We ran r2SCAN meta-GGA on K3NaW2O8 [C2/c] and found that its rms atomic displacement of potassium per Cartesian direction at 0 K is 0.066 Å, its rms atomic displacement of sodium per Cartesian direction at 0 K is 0.066 Å, its rms atomic displacement of tungsten per Cartesian direction at 0 K is 0.036 Å and its rms atomic displacement of oxygen per Cartesian direction at 0 K is 0.075 Å.
We ran r2SCAN+rVV10 on Tl2PtBr2Cl4 [#139] and found that its rms atomic displacement of thallium per Cartesian direction at 0 K is 0.051 Å, its rms atomic displacement of platinum per Cartesian direction at 0 K is 0.033 Å, its rms atomic displacement of bromine per Cartesian direction at 0 K is 0.052 Å and its rms atomic displacement of chlorine per Cartesian direction at 0 K is 0.064 Å.
When BiGa3(BO3)4 [R32] is calculated with r2SCAN meta-GGA, the rms atomic displacement of bismuth per Cartesian direction at 0 K is 0.031 Å, the rms atomic displacement of gallium per Cartesian direction at 0 K is 0.036 Å, the rms atomic displacement of boron per Cartesian direction at 0 K is 0.050 Å and the rms atomic displacement of oxygen per Cartesian direction at 0 K is 0.055 Å.
When GaNb3(PO4)6 [#146] is calculated with r2SCAN meta-GGA, the rms atomic displacement of gallium per Cartesian direction at 0 K is 0.038 Å, the rms atomic displacement of niobium per Cartesian direction at 0 K is 0.032 Å, the rms atomic displacement of phosphorus per Cartesian direction at 0 K is 0.040 Å and the rms atomic displacement of oxygen per Cartesian direction at 0 K is 0.062 Å.